Simulation summary

- [Ta(C4H5NO4)(OH)3] in water, distorted octahedral, singlet, ligand bound by 1 amine N and 2 carboxyl O; ligand, in any protonation state: iminodiacetate: ωB97M-V/SMD//B3LYP-D4 with no outer waters HOMO energy -10.513 eV, LUMO energy (may be a diffuse state) 0.636 eV, continuum solvation energy -161.2 kJ/mol, dipole moment 11.28 D
- [Ni(SO3)(H2O)5] in water, octahedral, triplet, ligand bound by 1 O; ligand, in any protonation state: sulfite: ωB97M-V/SMD//B3LYP-D4 with no outer waters HOMO energy -8.483 eV, LUMO energy (may be a diffuse state) 0.610 eV, continuum solvation energy -258.8 kJ/mol, dipole moment 20.17 D
- [SiF3(OH)3]²⁻ dianion in the aqueous phase, singlet with an octahedral ligand arrangement: ωB97M-V/SMD//B3LYP-D4 with no outer waters HOMO energy -9.761 eV, LUMO energy (may be a diffuse state) 0.957 eV, continuum solvation energy -929.2 kJ/mol, dipole moment (about the center of mass) 3.35 D
- aqueous [MnCl2(OH)(H2O)]⁻ ion, tetrahedral, sextet: ωB97M-V/SMD//B3LYP-D4 with no outer waters HOMO energy -8.768 eV, LUMO energy (may be a diffuse state) 0.619 eV, continuum solvation energy -286.0 kJ/mol, dipole moment (about the center of mass) 9.29 D
- aqueous C2F3O2⁻ ion, singlet; ligand, in any protonation state: trifluoroacetate: ωB97M-V/SMD//B3LYP-D4 with no outer waters HOMO energy -10.246 eV, LUMO energy (may be a diffuse state) 1.077 eV, continuum solvation energy -242.4 kJ/mol, dipole moment (about the center of mass) 6.32 D
- aqueous [Pb(HO2)3]⁻ ion, distorted trigonal pyramidal, singlet, ligand bound by 3 O, protonated at O ×3; ligand, in any protonation state: peroxide: ωB97M-V/SMD//B3LYP-D4 with no outer waters HOMO energy -8.880 eV, LUMO energy (may be a diffuse state) 0.718 eV, continuum solvation energy -337.5 kJ/mol, dipole moment (about the center of mass) 15.42 D
- aqueous [Fe(C6H4O2)2(H2O)2]⁻, distorted octahedral, sextet, ligand bound by 4 phenolic O; ligand, in any protonation state: catecholate: ωB97M-V/SMD//B3LYP-D4 with no outer waters HOMO energy -7.317 eV, LUMO energy (may be a diffuse state) -0.208 eV, continuum solvation energy -299.8 kJ/mol, dipole moment (about the center of mass) 9.78 D
- aqueous-phase [Ru(C2O4)(H2O)4]+, octahedral, doublet, ligand bound by 2 carboxyl O; ligand, in any protonation state: oxalate: ωB97M-V/SMD//B3LYP-D4 with no outer waters HOMO energy -9.705 eV, LUMO energy (may be a diffuse state) -1.227 eV, continuum solvation energy -541.6 kJ/mol, dipole moment (about the center of mass) 25.93 D
- CH4S molecule in water, singlet; ligand, in any protonation state: methanethiolate: ωB97M-V/SMD//B3LYP-D4 with no outer waters HOMO energy -9.035 eV, LUMO energy (may be a diffuse state) 1.089 eV, continuum solvation energy -4.1 kJ/mol, dipole moment 2.09 D
- aqueous [In(SO4)2(H2O)4]⁻ ion, octahedral, singlet, ligand bound by 2 sulfuryl O; ligand, in any protonation state: sulfate: ωB97M-V/SMD//B3LYP-D4 with no outer waters HOMO energy -10.137 eV, LUMO energy (may be a diffuse state) 0.233 eV, continuum solvation energy -451.1 kJ/mol, dipole moment (about the center of mass) 22.13 D
- C3H4N2 molecule in water, singlet, protonated at ring N; ligand, in any protonation state: imidazole: ωB97M-V/SMD//B3LYP-D4 with no outer waters HOMO energy -8.855 eV, LUMO energy (may be a diffuse state) 1.302 eV, continuum solvation energy -39.2 kJ/mol, dipole moment 5.42 D
- aqueous-phase [BaCl(H2O)7]+, distorted dodecahedral, singlet: ωB97M-V/SMD//B3LYP-D4 with no outer waters HOMO energy -9.942 eV, LUMO energy (may be a diffuse state) 0.259 eV, continuum solvation energy -339.7 kJ/mol, dipole moment (about the center of mass) 15.62 D
- C4H4O6²⁻(aq), singlet, protonated at alcohol O ×2; ligand, in any protonation state: L-tartrate: ωB97M-V/SMD//B3LYP-D4 with no outer waters HOMO energy -9.441 eV, LUMO energy (may be a diffuse state) 1.040 eV, continuum solvation energy -818.2 kJ/mol, dipole moment (about the center of mass) 1.06 D
- [NbO(H2PO4)(OH)2(H2O)2] in water, distorted octahedral, singlet, ligand bound by 1 phosphoryl O, protonated at phosphoryl O ×2; ligand, in any protonation state: phosphate: ωB97M-V/SMD//B3LYP-D4 with no outer waters HOMO energy -11.018 eV, LUMO energy (may be a diffuse state) 0.534 eV, continuum solvation energy -220.0 kJ/mol, dipole moment 17.43 D
- aqueous-phase [Ba(OH)(H2O)7]+, distorted dodecahedral, singlet: ωB97M-V/SMD//B3LYP-D4 with no outer waters HOMO energy -9.893 eV, LUMO energy (may be a diffuse state) 0.272 eV, continuum solvation energy -356.0 kJ/mol, dipole moment (about the center of mass) 10.80 D
- aqueous [VO2(C3H2O4)(H2O)]⁻ ion, distorted trigonal bipyramidal, singlet, ligand bound by 2 carboxyl O; ligand, in any protonation state: malonate: ωB97M-V/SMD//B3LYP-D4 with no outer waters HOMO energy -10.147 eV, LUMO energy (may be a diffuse state) -0.055 eV, continuum solvation energy -291.4 kJ/mol, dipole moment (about the center of mass) 8.82 D